DFT results

When CaMg2TeO6 (R3) is calculated with r²SCAN, the computed E$_{gap}$ is 3.70 eV.